Formula, Symmetry, System, Functional, Cell volume per atom [A^3/atom]
monoclinic Sb8Se5STe6, Cm, -1.5% uniaxial strain along [100], r2SCAN+D3(BJ), 29.2
rhombohedral CaGeH6, R-3, -, r2SCAN+D3(BJ), 9.8